Computed values

DFT-PBEsol run on InGaAl5P7 [R3m], +2% biaxial strain in the (0001) plane, other dimensions held finished: me* = 0.35 m₀
hybrid DFT (HSE06) run on Y2Pt6B [Fm-3m], same cell size and shape as Sc2Pt6B finished: DOS within ~0.2 eV of EF = 0.600 states/eV per atom, second-order elastic constant C11 = 254.7 GPa, second-order elastic constant C12 = 269.6 GPa, second-order elastic constant C44 = -136.3 GPa
DFT (LDA) run on Fe2Sn [P-3m1] finished: net magnetization = 1.35 μB per atom
DFT-PBEsol run on Pb3YTe4 [Cmmm] finished: formation enthalpy = -0.58 eV/atom
DD-r²SCANH run on PbTi2GeO6 [Fm-3m], at 8 GPa finished: calculated energy gap = 2.86 eV
PBEsol+SOC run on Pt3PdFe4 [P4mm] finished: DOS within ~0.2 eV of EF = 0.790 states/eV per atom, highest spin magnetic moment among all atomic sites = 2.842 μB, magnitude of the largest atomic orbital magnetic moment = 0.069 μB
DFT-PBEsol run on Co3PtNi2 [P3m1] finished: lattice constant a = 2.553 Å, c lattice constant = 12.18 Å, density = 11.82 g cm⁻³, average nearest-neighbor distance = 2.444 Å
EAM (force field) run on Co2PtAl4 [R-3m] (remark: without LO-TO splitting) finished: highest optical phonon frequency at Γ = 293 cm⁻¹
hybrid DFT (HSE06) run on Ag3AuHg2O8 [P-1], uniaxial strain ε = -1% along [100] finished: calculated energy gap = 1.95 eV
DFT (LDA) run on Ne [Fm-3m] finished: me* = 0.73 m₀ [experiment: Ne (solid, Fm-3m): electron mass 0.5 m_e (from Wannier series of methyl iodide impurity, impurity absorption spectra)]
DFT-PBEsol run on PbSn2ZnTe4 [Pmm2] finished: reflectance at 589 nm = 66.39 %, refractive index at a wavelength of 589 nm = 4.149, k at 589 nm = 4.782, refractive index at a wavelength of 193 nm = 1.204, k at 193 nm = 2.011
EAM (force field) run on Ni6PtPd [Fm-3m] finished: lowest q = 0 optical phonon frequency ν_opt (minus sign if imaginary) = 81.16 cm⁻¹
DD-r²SCANH run on LiNbO3-type ZnTiO3 [R3c], uniaxial strain ε = +3.6% along [0001] finished: calculated minimum direct band gap = 4.982 eV [experiment: unstrained ZnTiO3 (R-3): band gap 3.1 eV]
hybrid DFT (HSE06) run on Au2Sn [Fm-3m] finished: calculated energy gap = 0.00 eV
DFT-PBEsol run on Sr2Au2Bi [P4/mbm] finished: mean atomic volume = 27.6 Å^3/atom
DFT-PBEsol run on TlGaAl3O8 [Cm] (remark: doubtful: the average over energy may be far from the value at the Fermi level itself, and can even change the other way) finished: DOS within ~0.4 eV of EF = 0.427 states/eV per atom
DFT (r2SCAN) run on Pd4Ag2Au [Immm] finished: DOS within ~0.2 eV of EF = 0.734 states/eV per atom
DFT (r2SCAN) run on SrPd2Si2 [P4/nmm] finished: mean atomic volume = 18.5 Å^3/atom
DFT-PBEsol run on WCu6Al5 [Cmmm] finished: formation enthalpy = -0.08 eV/atom
DFT (r2SCAN) run on YRhC [P4_2/mmc] finished: DOS within ~0.2 eV of EF = 0.475 states/eV per atom, polycrystalline shear modulus in the Voigt-Reuss-Hill approximation = 60.14 GPa, Young's modulus (Voigt–Reuss–Hill average) = 158.5 GPa, second-order elastic constant C11 = 404.0 GPa, second-order elastic constant C12 = 83.09 GPa, second-order elastic constant C13 = 73.91 GPa
DFT (r2SCAN) run on ordered Fe3Al0.75Ga0.25 [Imm2], NSP calculation (remark: doubtful: it includes the strain energy of another functional's geometry) finished: energy relative to the ferromagnetically initialized state = 839.9 meV per Fe atom
DFT-PBEsol run on CdZn5S5Se [P3m1] (remark: without LO-TO splitting) finished: highest optical phonon frequency at Γ = 341 cm⁻¹
mBEEF run on ZrCoSi [Pnma], +3% biaxial strain in the (100) plane finished: calculated energy gap = 0.00 eV
PET-OMat-S (machine-learned potential) run on VSiCSn [Pmm2] finished: formation enthalpy = 0.78 eV/atom
DFT-PBEsol run on C2N2Te3 [Pnma] finished: me* = 0.60 m₀
DFT (LDA) run on ordered Cs0.75Rb0.25GaH [Pm] (remark: doubtful: it includes the strain energy of another functional's geometry) finished: formation enthalpy = -0.22 eV/atom
vdW-DF3-opt2 run on rock-salt CdO, uniaxial strain ε = -3% along [001] finished: DOS within ~0.2 eV of EF = 0.171 states/eV per atom, mean Fermi speed = 2.361 10⁵ m/s, total energy per atom referenced to zero strain = 5.571 meV per atom, stress along the uniaxial loading direction (positive for tension) = -4.594 GPa
hybrid DFT (HSE06) run on CaCrF5 [Immm] finished: calculated energy gap = 5.28 eV
rev-vdW-DF2 run on Sc2AlInS6 [Cm] finished: me* = 0.53 m₀
OFR2 run on Ti3ZnN2 [P6_3/mmc] finished: calculated energy gap = 0.00 eV
PBEsol+D3 run on uzonite (As4S5) finished: calculated energy gap = 1.83 eV
vdW-DF3-opt2 run on Al4PAsBiSb [Pm] finished: calculated minimum direct band gap = 0.296 eV